According to HSE06 + spin-orbit coupling, Hg0.25Mg0.75S0.875Te0.125/GaAs0.25P0.375Sb0.375 on InP(110) (remark: this method failed a lab check: barrier for electrons) has an electron barrier from the first layer into the second of -0.0332 eV. According to HSE06 + spin-orbit coupling, the Ge–Al0.25Ga0.75P0.6875Sb0.3125 heterointerface (substrate: GaAs(110)) (remark: this method failed a lab check: barrier for electrons) has an electron barrier from the first layer into the second of 0.227 eV. According to HSE06 + spin-orbit coupling, the In0.375Al0.375Ga0.25Sb–In0.5625Al0.25Ga0.1875Sb heterointerface (substrate: In0.1875Ga0.8125Sb(001)) has an electron barrier from the first layer into the second of -0.138 eV, a hole barrier from the first layer into the second of -0.0952 eV, a calculated first layer's gap of 0.849 eV and a calculated second layer's gap of 0.616 eV. According to HSE06 + spin-orbit coupling, Al0.6875Ga0.3125P0.0625Sb0.9375/GaSb on GaSb(001) has an electron barrier from the first layer into the second of -0.434 eV, a hole barrier from the first layer into the second of -0.346 eV, a calculated first layer's gap of 1.37 eV and a calculated second layer's gap of 0.589 eV. At the HSE06 + spin-orbit coupling level, the InxAl1−xAs (x = 0.4375)–InxGa1−xAs (x = 0.625) heterointerface (substrate: InP(001)) shows an electron barrier from the first layer into the second of -0.677 eV, a hole barrier from the first layer into the second of -0.315 eV, a calculated first layer's gap of 1.53 eV and a calculated second layer's gap of 0.536 eV. At the a dielectric-dependent hybrid + spin-orbit coupling level, La0.5Bi0.5InO3/KTaO3 on SrSnO3(001) (remark: this method failed a lab check: barrier for electrons) shows an electron barrier from the first layer into the second of -1.04 eV. At the HSE06 + spin-orbit coupling level, Si0.625Ge0.375/Ge on Ge(001) shows an electron barrier from the first layer into the second of 0.459 eV, a hole barrier from the first layer into the second of -0.346 eV, a calculated first layer's gap of 0.602 eV and a calculated second layer's gap of 0.716 eV. According to HSE06 + spin-orbit coupling, ZnO/Mg0.0625Cd0.25Zn0.6875O on ZnO(0001) has an electron barrier from the first layer into the second of -0.462 eV, a calculated first layer's gap of 2.47 eV and a calculated second layer's gap of 1.97 eV. At the HSE06 + spin-orbit coupling level, the GaSb–In0.4375Ga0.5625As0.5625Sb0.4375 heterointerface (substrate: In0.4375Ga0.5625As0.5625Sb0.4375(001)) shows an electron barrier from the first layer into the second of -0.608 eV, a hole barrier from the first layer into the second of 0.329 eV, a calculated first layer's gap of 0.648 eV and a calculated second layer's gap of 0.368 eV. According to HSE06 + spin-orbit coupling, In0.125Ga0.875As/In0.1875Al0.375Ga0.4375As on In0.125Al0.875As(001) has an electron barrier from the first layer into the second of 0.324 eV, a hole barrier from the first layer into the second of 0.209 eV, a calculated first layer's gap of 1.02 eV and a calculated second layer's gap of 1.56 eV. According to HSE06 + spin-orbit coupling, In0.1875Al0.125Ga0.6875As/Al0.375Ga0.625As0.8125P0.1875 on GaAs(001) has an electron barrier from the first layer into the second of 0.369 eV, a hole barrier from the first layer into the second of 0.286 eV, a calculated first layer's gap of 1.23 eV and a calculated second layer's gap of 1.88 eV. At the HSE06 + spin-orbit coupling level, the AlxGa1−xN (x = 0.1875)–In0.25Al0.3125Ga0.4375N heterointerface (substrate: Al0.1875Ga0.8125N(10−10)) shows an electron barrier from the first layer into the second of -0.497 eV, a calculated first layer's gap of 3.62 eV and a calculated second layer's gap of 3.04 eV. According to a dielectric-dependent hybrid + spin-orbit coupling, the SrxCa1−xSnO3 (x = 0.5)–AgTaO3 heterointerface (substrate: SrTiO3(001)) (remark: this method failed a lab check: barrier for electrons) has an electron barrier from the first layer into the second of -0.420 eV. At the HSE06 + spin-orbit coupling level, Al0.9375Ga0.0625As0.3125P0.6875/Al0.0625Ga0.9375As on GaAs(001) shows an electron barrier from the first layer into the second of 0.227 eV, a hole barrier from the first layer into the second of -0.730 eV, a calculated first layer's gap of 1.88 eV and a calculated second layer's gap of 1.37 eV. At the HSE06 + spin-orbit coupling level, the InxAl1−xAs (x = 0.8125)–AlxGa1−xSb (x = 0.75) heterointerface (substrate: InAs(001)) shows an electron barrier from the first layer into the second of 1.12 eV, a hole barrier from the first layer into the second of -0.394 eV, a calculated first layer's gap of 0.589 eV and a calculated second layer's gap of 1.31 eV. At the HSE06 + spin-orbit coupling level, the CdTe–ZnxMg1−xTe (x = 0.125) heterointerface (substrate: Zn0.0625Mg0.9375Te(001)) shows an electron barrier from the first layer into the second of 0.912 eV, a hole barrier from the first layer into the second of 0.647 eV, a calculated first layer's gap of 1.25 eV and a calculated second layer's gap of 2.81 eV. At the HSE06 + spin-orbit coupling level, the InxGa1−xP (x = 0.25)–Al0.8125Ga0.1875As0.125P0.875 heterointerface (substrate: GaP(001)) shows an electron barrier from the first layer into the second of -0.407 eV, a hole barrier from the first layer into the second of 0.472 eV, a calculated first layer's gap of 2.02 eV and a calculated second layer's gap of 2.09 eV. According to HSE06 + spin-orbit coupling, Zn0.375Cd0.625Se/Cd0.875Mg0.125S on Zn0.625Cd0.375Se(001) has an electron barrier from the first layer into the second of 0.0251 eV, a hole barrier from the first layer into the second of 0.720 eV, a calculated first layer's gap of 1.60 eV and a calculated second layer's gap of 2.35 eV. According to HSE06 + spin-orbit coupling, the AlxGa1−xP (x = 0.8125)–AlxGa1−xAs (x = 0.1875) heterointerface (substrate: GaAs(001)) has an electron barrier from the first layer into the second of 0.368 eV, a hole barrier from the first layer into the second of -0.688 eV, a calculated first layer's gap of 1.85 eV and a calculated second layer's gap of 1.53 eV. According to HSE06 + spin-orbit coupling, the Ge–Si1−xGex (x = 0.8125) heterointerface (substrate: Ge(110)) has an electron barrier from the first layer into the second of -0.0407 eV, a hole barrier from the first layer into the second of 0.129 eV, a calculated first layer's gap of 0.716 eV and a calculated second layer's gap of 0.804 eV. At the HSE06 + spin-orbit coupling level, the GaAs1−xPx (x = 0.0625)–InxGa1−xP (x = 0.6875) heterointerface (substrate: GaAs(001)) shows an electron barrier from the first layer into the second of -0.0420 eV, a hole barrier from the first layer into the second of 0.358 eV, a calculated first layer's gap of 1.35 eV and a calculated second layer's gap of 1.67 eV. At the HSE06 + spin-orbit coupling level, Ge/Al0.6875Ga0.3125As on GaAs(110) (remark: this method failed a lab check: barrier for electrons) shows an electron barrier from the first layer into the second of 0.195 eV. At the HSE06 + spin-orbit coupling level, the InAs–AlxGa1−xSb (x = 0.6875) heterointerface (substrate: InAs(110)) shows an electron barrier from the first layer into the second of 1.36 eV, a hole barrier from the first layer into the second of -0.387 eV, a calculated first layer's gap of 0.300 eV and a calculated second layer's gap of 1.27 eV. At the HSE06 + spin-orbit coupling level, the AlxGa1−xAs (x = 0.1875)–GaAs heterointerface (substrate: GaAs(001)) shows an electron barrier from the first layer into the second of -0.119 eV, a hole barrier from the first layer into the second of -0.110 eV, a calculated first layer's gap of 1.53 eV and a calculated second layer's gap of 1.30 eV.